formula  symmetry  method  remark  result
H6 Rb1 Ru1 Y1  F-43m  revTPSS  doubtful  directional harmonic mean hole mass ⟨1/m_h*⟩⁻¹ 5.663 m_e
Mg2ZnC3N6  C2/m  PBEsol  -  directional harmonic mean hole mass ⟨1/m_h*⟩⁻¹ 0.974 m_e; G_Hill 27.54 GPa; aggregate Young's modulus Y (VRH) 76.17 GPa; maximum phonon frequency at Γ (simulation cell) 2096 cm⁻¹; mixing enthalpy with respect to R-3m MgCN2 and R-3m ZnCN2 1.317 meV per atom; ν_H 0.383
YSc3S6  Cm  r2SCAN+D3(BJ)  -  directional harmonic mean hole mass ⟨1/m_h*⟩⁻¹ 0.952 m_e; maximum phonon frequency at Γ (simulation cell) 355.8 cm⁻¹; mixing enthalpy with respect to P-3m1 Sc2S3 and P-3m1 Y2S3 15.88 meV per atom
Ag2 Fr1 Rb1 Se1 Te1  C2/m  HISS  -  directional harmonic mean hole mass ⟨1/m_h*⟩⁻¹ 0.248 m_e; mixing enthalpy with respect to P-3m1 FrRbAg2Te2 and P-3m1 FrRbAg2Se2 6.318 meV per atom
Br2 Hg1 O2 Sn1 Sr1  Cm  PBEsol+D3(BJ)  -  directional harmonic mean hole mass ⟨1/m_h*⟩⁻¹ 1.402 m_e
ordered CdSn0.5Si0.5As0.5Sb1.5  P1  r²SCAN  doubtful: the gap is so narrow that the bands may be inverted  directional harmonic mean hole mass ⟨1/m_h*⟩⁻¹ 0.061 m_e
MgSb2F8  C2/m  vdW-DF2  -  directional harmonic mean hole mass ⟨1/m_h*⟩⁻¹ 1.984 m_e
In1 O6 Y1 Zn3  R3m  r²SCAN  -  directional harmonic mean hole mass ⟨1/m_h*⟩⁻¹ 1.117 m_e
Cd5ZnSe3Te3  P3m1  r2SCAN+D4  -  directional harmonic mean hole mass ⟨1/m_h*⟩⁻¹ 0.281 m_e
CdZn4STe4  Imm2  HSE12  -  directional harmonic mean hole mass ⟨1/m_h*⟩⁻¹ 0.279 m_e
MgZn5S2Se2Te2  P1  r²SCAN  doubtful  directional harmonic mean hole mass ⟨1/m_h*⟩⁻¹ 0.345 m_e
Na6 O1 Se2  P-3m1  PBEsol+D3(BJ)  -  directional harmonic mean hole mass ⟨1/m_h*⟩⁻¹ 0.599 m_e